With r2SCAN, we obtain for Fe2HfP2 (space group P21/m, no. 11) a heat of formation of -0.7 eV atom⁻¹.
Calculations on Rh5Y4Ca (space group P4/mmm, no. 123) with r2SCAN yield an average net Bader charge per Ca atom of 1.29 e, an average net Bader charge per Y atom of 1.61 e and an average net Bader charge per Rh atom of -1.54 e.
Calculations on BaGa2GeS6 (space group P1) with r2SCAN yield a centroid of the occupied Ge 4s PDOS (E_VBM = 0) of -9.73 eV, a 4p-projected electron count per Ge site in the occupied bands of 2.2, a 3p-projected electron count per S site in the occupied bands of 4.7 and a centroid of the occupied S 3p PDOS (E_VBM = 0) of -1.96 eV.
Calculations on AlAgS2 (space group P3m1, no. 156) with r2SCAN yield a 4d-projected electron count per Ag site in the occupied bands of 9.8, a centroid of the occupied Ag 4d PDOS (E_VBM = 0) of -3.01 eV, a 3p-projected electron count per Al site in the occupied bands of 1.7, a 3p-projected electron count per S site in the occupied bands of 4.8 and a centroid of the occupied S 3p PDOS (E_VBM = 0) of -2.77 eV.
With r2SCAN, we obtain for Au2Ag3Cu2 (space group Cmmm, no. 65) a Cu 3d projected DOS at the Fermi level (states/eV per Cu atom) of 0.089, an Ag 4d projected DOS at the Fermi level (states/eV per Ag atom) of 0.036 and an Au 5d projected DOS at the Fermi level (states/eV per Au atom) of 0.089.
Calculations on NiLa2BaO5 (space group Immm, no. 71) with GW (G₀W₀@r2SCAN) yield a computed E_gap of 3.0 eV.
Calculations on Mn2CoB2 (space group Cmmm) with r2SCAN yield an ε_2 at 0.5 eV excluding the intraband (Drude) term of 50, an ε_2 at 0.75 eV excluding the intraband (Drude) term of 42, an ε_2 at 1 eV excluding the intraband (Drude) term of 36, an ε_2 at 1.25 eV excluding the intraband (Drude) term of 27, an ε_2 at 1.5 eV excluding the intraband (Drude) term of 22 and an ε_2 at 2 eV excluding the intraband (Drude) term of 18.
Calculations on ZrTeS (space group Pm, no. 6) with r2SCAN+rVV10 yield an ε_2 at 0.5 eV excluding the intraband (Drude) term of 18, an ε_2 at 0.75 eV excluding the intraband (Drude) term of 7.8, an ε_2 at 1 eV excluding the intraband (Drude) term of 7.3, an ε_2 at 1.25 eV excluding the intraband (Drude) term of 8.1, an ε_2 at 1.5 eV excluding the intraband (Drude) term of 7.0 and an ε_2 at 2 eV excluding the intraband (Drude) term of 9.5.
With r2SCAN, we obtain for AlGa2Sc3 (space group P4/mmm, no. 123) a minimum Sc–Ga interatomic distance of 2.88 angstrom and a minimum Sc–Al interatomic distance of 2.92 angstrom.
With r2SCAN, we obtain for Au6AlGe2 (space group C2/m) a heat of formation of 0.0 eV atom⁻¹.
With r2SCAN+U, we obtain for VTi2MgO6 (space group R3, no. 146) a bulk modulus K of 186 GPa.
Calculations on Bi2SnIn2Ba (space group Pmc21, no. 26) with r2SCAN+rVV10 yield a minimum In–Bi interatomic distance of 3.01 angstrom, a minimum Sn–Bi interatomic distance of 3.10 angstrom, an In–In nearest-neighbor distance of 3.49 angstrom and a minimum Ba–In interatomic distance of 3.54 angstrom.
Calculations on NdAuAs2 (space group Pnma) with r2SCAN yield an ε_2 at 0.5 eV excluding the intraband (Drude) term of 13, an ε_2 at 0.75 eV excluding the intraband (Drude) term of 19, an ε_2 at 1 eV excluding the intraband (Drude) term of 13, an ε_2 at 1.25 eV excluding the intraband (Drude) term of 17, an ε_2 at 1.5 eV excluding the intraband (Drude) term of 19 and an ε_2 at 2 eV excluding the intraband (Drude) term of 20.
With r2SCAN shifted to the HSE06 gap+SOC, we obtain for Bi2Te2BrCl (space group P3m1, no. 156) a refractive index extrapolated to infinite wavelength of 3.35, an electronic dielectric constant of 11.2, a n(589 nm) of 3.58, a long-wavelength birefringence of 0.605, a birefringence value (Δn) at λ = 589 nm of 0.380 and an energy at which direct absorption first reaches 1 per micrometre of 0.88 eV.
With r2SCAN+rVV10, we obtain for AuSbO4 (space group Cmmm, no. 65) an intralayer electron effective mass of 0.89 m_0, an electron density-of-states effective mass of 3.8 m_0, a N_c at 300 K of 1.9e+20 cm^-3, a CB1–CB2 separation of 3.67 eV, an effective hole mass of 1.6 m_0 and an in-plane m_h* of 1.5 m_0.
Calculations on TaPtZnO6 (space group P42nm, no. 102) with r2SCAN yield a 3d-projected electron count per Zn site in the occupied bands of 9.9, an occupied Zn 3d band centre relative to E_F of -4.54 eV, a 5d-projected electron count per Pt site in the occupied bands of 7.3, an occupied Pt 5d band centre relative to E_F of -4.38 eV, a 5d-projected electron count per Ta site in the occupied bands of 2.3 and an occupied Ta 5d band centre relative to E_F of -4.33 eV.
With r2SCAN, we obtain for SnPd6Y (space group P4/mmm, no. 123) a R(450 nm) of 56 %, a R(550 nm) of 59 %, a R(633 nm) of 59 % and a R(650 nm) of 59 %.
With r2SCAN, we obtain for IrFeSe4 (space group P21/c, no. 14) a heat of formation of -0.3 eV atom⁻¹.
With r2SCAN, we obtain for Sn2Ir2Ba (space group I4/mmm, no. 139) a N(E_F) of 0.86 per eV per atom.
Calculations on IrMgBa (space group P4/nmm, no. 129) with r2SCAN yield a mean atomic volume of 25 Å³/atom.
With r2SCAN, we obtain for SnGa4In5 (space group Cm, no. 8) a mean atomic volume of 24 Å³/atom.
With r2SCAN+rVV10, we obtain for La5BiTe4 (space group I4/mmm) a R(450 nm) of 22 %, a R(550 nm) of 22 %, a R(633 nm) of 24 % and a R(650 nm) of 24 %.
Calculations on OsBi3O7 (space group P21, no. 4) with r2SCAN yield a 2p-projected electron count per O site in the occupied bands of 5.0 and a centroid of the occupied O 2p PDOS (E_VBM = 0) of -4.09 eV.
Calculations on HgZnSe4C4N4 (space group I-4, no. 82) with r2SCAN yield an average net Bader charge per Hg atom of 0.46 e, an average net Bader charge per Zn atom of 1.40 e, an average net Bader charge per C atom of 0.80 e, an average net Bader charge per N atom of -1.42 e and an average net Bader charge per Se atom of 0.15 e.